Calculated properties

B20 CrGe (space group P213) by GGA-PBEsol -> highest magnetic moment on any atom 0.70 Bohr magnetons, saturation magnetisation μ_0M_s 0.33 T, magnitude of the spin polarization at the Fermi level 28 %, magnetic energy difference ΔE = E_other − E_FM (lowest-energy other order) 5 meV per magnetic atom